Calculated properties

compound  method  remark  result
a-Si–Al–Zn–O (26.6 at.% Si, 5 at.% Al, 3.9 at.% Zn and 64.5 at.% O)  DFT-r2SCAN  a learned potential made the glass  DC dielectric constant 4.97
amorphous Al36La36Si28 oxide  DFT-HSE06  a learned potential made the glass  computed electronic gap counting tail states 5.36 eV
a-Hf–Si–Zr–O (21.7 at.% Hf, 6 at.% Si, 5.7 at.% Zr and 66.7 at.% O)  DFT-r2SCAN  a learned potential made the glass  DC dielectric constant 16.3
amorphous Al64Zr36 oxynitride with 46% N  r2SCAN+rVV10  a learned potential made the glass  ρ 4.137 g/cm3; elastic modulus (E) 167 GPa; mean cation coordination number 4.78; average distance between bonded atoms 1.978 Å; formation energy per atom -2.42 eV atom⁻¹